Simulation summary

Crystal  Symmetry  System  Theory  Remark  ¹⁷⁷Hf Fermi contact hyperfine interaction [MHz]  Axial part (A∥ − A_iso)/2 of the ¹⁷⁷Hf hyperfine tensor [MHz]
monoclinic HfO2  P21/c  In on Hf's site next to Sn on Hf's site, charge 0, spin 1/2, about C1 symmetry, nucleus: Hf with 7 O at 2.03 to 2.21 Å, 2.14 Å from the atom with the most spin  r2SCAN on HSE06 geometries  a lower, rearranged state exists; the isotropic part lacks core polarization  -17.7  -0.65